crystal; symmetry; system; theory; DOS near E_F (about ±0.2 eV) [states/eV per atom]; mean magnitude of the group velocity on the Fermi surface [10⁵ m/s]; near-E_F spin polarization [%]; maximum atom-resolved spin moment [μ_B]; MAE per atom (> 0 for easy axis) [meV/atom]; magnetocrystalline anisotropy energy per unit volume (positive values favor an easy axis) [MJ/m³]
GaRuMnNb; F4̄3m; -1.5% (001) biaxial strain; PBEsol; 0.857; 2.154; -81.05; 0.918; 0.000; 0.002